(0001) surface of α-Al<sub>2</sub>O<sub>3</sub>, hydroxylated with 15.3 bridging OH per nm², reaction O-H* + O-Ta(NMe2)4* → (O)2Ta(NMe2)3* + HNMe2 (later ligand exchange; following O-H* + Ta(NMe2)5 → O-Ta(NMe2)4* + HNMe2; the grafted Ta is bonded to one O of the surface), 1.37 nm² cell / HSE06-D3(BJ)//r²SCAN+rVV10 (remark: not checked against measurements) / reaction energy (to the separated products) -0.56 eV / reaction energy (to the separated products, at the best site found) -0.71 eV / reaction energy (to the adsorbed products, before desorption) -0.86 eV / desorption energy of the gaseous product 0.29 eV
clean (111) surface of Pt, reaction WCl4* → WCl3* + Cl* (further dissociation; following WCl5 → WCl4* + Cl*; the grafted W is bonded to three Pt of the surface), 1.07 nm² cell / r²SCAN+rVV10 (remark: not checked against measurements; its electronic state is in doubt) / activation barrier 0.14 eV / reverse barrier 0.21 eV
Al(N(CH<sub>3</sub>)<sub>2</sub>)3F(a) → Al(N(CH<sub>3</sub>)<sub>2</sub>)2F(a) + N(CH<sub>3</sub>)<sub>2</sub>(a) on Al-terminated D0_23-type ZrAl<sub>3</sub>(110) / harmonic transition-state theory on rev-vdW-DF2 (remark: this method missed its lab check on barriers) / log10 of the forward rate constant in s⁻¹ (200 °C) 9.8 / log10 of the forward rate constant in s⁻¹ (300 °C) 10.4 / log10 of the forward rate constant in s⁻¹ (400 °C) 10.8 / log10 of the backward rate constant in s⁻¹ (300 °C, per site at unit coverages) -1.6
bare Ta(110) slab, surface Ta atom (bonded to 10 Ta, and to Si of the adsorbate; 0.1 Å above the adsorbate-free surface's top heavy atom) beside reacted SiH3(NiPr2) (split into C6H14NSi (on Ta) and 3 × H (on Ta)), coverage 0.81 per nm² / r²SCAN+rVV10 (remark: other products may be lower) / shortest bond length Ta-Ta 2.82 Å / longest bond length Ta-Ta 3.33 Å / bond length Ta-Si (to the adsorbate) 2.85 Å
baddeleyite-type HfO<sub>2</sub>, Mg<sub>Hf</sub> defect, charge +1, 1 unpaired electron, no free-carrier scattering, 1e20 defects/cm³, averaged over directions / PBEsol (partly with r²SCAN force constants) + T-matrix and Boltzmann transport (remark: the same calculation in r2SCAN missed its lab check on dopants that give free carriers; the defect's scattering is probably a little low; leaves out scattering by the defect's spin or reorientation; the host's anharmonic force constants fit less well than usual; rough, as a distortion around the defect is nearly unstable) / lattice thermal conductivity at 300 K (with only the defect's force-constant change) 7.85 W/(m K)
clean AlN(10-10), ordered monolayer of the phosphonic acid C11H23O3P (R-PO(OH)2 → RPO3H* + H*, R = undec-10-enyl, H* on a surface anion), 2.59 molecules per nm², 2 per cell / BEEF-vdW on rev-vdW-DF2 geometries (remark: this kind of calculation missed its lab check; such changes were mostly too negative; protons moved, so the layer isn't quite the equation's product) / change in work function on coating (the step in the vacuum level, with no band bending) 1.10 eV
ScSi(010) slab with one Ge atom substituted at the Si site 0.4 Å below its Sc-terminated surface, axes c < a < b / BEEF-vdW on rescaled rev-vdW-DF2 geometries (remark: the same calculation in rev-vdW-DF2 missed its lab check on pure metals; run without spin, though it may be magnetic; reference state: run without spin, though it may be magnetic) / segregation energy (from the like site 5.4 Å deep, negative if this site is favored) -0.18 eV
the reaction Ru(Me-amd)2(CO)2(g) + chd(g) → Ru(s) + cyclo[CH2CH2CH2CH2CHCH](g) + 2 CH3NC(CH3)NCH2(g) + 2 CO(g), Me-amd: N,N'-dimethylacetamidinate, chd: 1,3-cyclohexadiene / rev-vdW-DF2 (remark: this method missed its lab check, putting depositions too far uphill) / electronic reaction energy 3.31 eV / reaction free energy with each gas at 1 bar (200 °C) 0.94 eV / reaction free energy with each gas at 1 bar (300 °C) 0.50 eV / reaction free energy with each gas at 1 bar (400 °C) 0.07 eV